Simulation summary

Q: What does Boltzmann equation in r2SCAN give for chalcopyrite BeSnAs2?
A: The off-diagonal share of the lattice thermal conductivity at room temperature from r2SCAN Boltzmann transport is 0.41 %, the ratio of the largest to the smallest principal lattice thermal conductivity at room temperature calculated with r2SCAN is 1.11, the minimum over directions of the r2SCAN lattice thermal conductivity (LTC) at room temperature is 24.04 W/mK, the mean fractional phonon linewidth ⟨Γ/ω⟩ at room temperature from r²SCAN is 0.3 % and the lattice thermal conductivity (κxx + κyy + κzz)/3 at room temperature (r2SCAN, BTE) is 25.80 W/mK.